Computed values

At the r²SCAN level, Al2In3AsSb4 (R3m) (biaxially strained by -1.5% in the (0001) plane, cell otherwise fixed) shows an energy relative to the unstrained cell of 5.578 meV/atom and a mean in-plane stress, positive in tension of -1.962 GPa. According to r²SCAN, cubic antiperovskite PbSr3O (-2% biaxial strain parallel to (110)) has an energy relative to the unstrained cell of 7.772 meV/atom and a mean in-plane stress, positive in tension of -2.352 GPa. At the vdW-DF3-opt2 level, wurtzite CdO (P63mc) (+1.5% biaxial strain in the (10-10) plane) shows an energy relative to the unstrained cell of 1.578 meV/atom and a mean in-plane stress, positive in tension of 1.082 GPa. According to r²SCAN, BN (F-43m) (-1.5% uniaxial strain along [111]) has an energy relative to the unstrained cell of 4.455 meV/atom and a uniaxial stress, positive in tension of -15.72 GPa. According to rSCAN, Ba2AuSb (Fm-3m) (+4.5% biaxial strain in the (001) plane, other dimensions held) has an energy relative to the unstrained cell of 34.97 meV/atom and a mean in-plane stress, positive in tension of 3.226 GPa. According to DFT-LDA, rock-salt baria (+1.2% biaxial strain parallel to (001)) has an energy relative to the unstrained cell of 2.770 meV/atom and a mean in-plane stress, positive in tension of 1.915 GPa. At the GGA-PBEsol level, LuFrSe2 (R-3m) (+0.8% biaxial strain parallel to (10-10)) shows an energy relative to the unstrained cell of 1.018 meV/atom and a mean in-plane stress, positive in tension of 0.658 GPa. According to CHGNet 0.3.0 (machine-learned potential), Ga4Zn2InMgBa2 (C222) (biaxially strained by -1.5% in the (001) plane, cell otherwise fixed) has an energy relative to the unstrained cell of 3.000 meV/atom and a mean in-plane stress, positive in tension of -1.322 GPa. According to MACE-MPA-0 (machine-learned potential), GaInSc2O6 (P-3m1) (uniaxial [0001] strain of -1%) has an energy relative to the unstrained cell of 0.806 meV/atom and a uniaxial stress, positive in tension of -2.050 GPa. According to WC, RhRb3H6 (Fm-3m) (uniaxial strain ∥ [110]: -2.4%, transverse dimensions constant) has an energy relative to the unstrained cell of 1.363 meV/atom and a uniaxial stress, positive in tension of -1.146 GPa. At the GFN1-xTB (tight binding) level, Al2GaP3 (P3m1) (uniaxial [0001] strain of -2.4%) shows an energy relative to the unstrained cell of 4.567 meV/atom and a uniaxial stress, positive in tension of -2.905 GPa. At the PET-OMAD-S+D3(BJ) (machine-learned potential) level, Ga2AlNP2 (P3m1) (+1% biaxial strain in the (0001) plane) shows an energy relative to the unstrained cell of 1.955 meV/atom and a mean in-plane stress, positive in tension of 1.866 GPa. According to DFT-LDA, indium monochloride (Cmcm) (+1.5% biaxial strain parallel to (001)) has an energy relative to the unstrained cell of 0.384 meV/atom and a mean in-plane stress, positive in tension of 0.371 GPa. At the MACE-MPA-0+D3(BJ) (machine-learned potential) level, Sr2ZrTiO6 (C2/m) (+1.6% biaxial strain in the (001) plane) shows an energy relative to the unstrained cell of 6.027 meV/atom and a mean in-plane stress, positive in tension of 4.542 GPa. According to r²SCAN, ScAl3N4 (Amm2) (-2.4% uniaxial strain along [010], other dimensions held) has an energy relative to the unstrained cell of 7.553 meV/atom and a uniaxial stress, positive in tension of -8.684 GPa. At the r²SCAN level, CsK3Cl4 (Cmmm) (+3% biaxial strain in the (010) plane) shows an energy relative to the unstrained cell of 7.615 meV/atom and a mean in-plane stress, positive in tension of 1.083 GPa.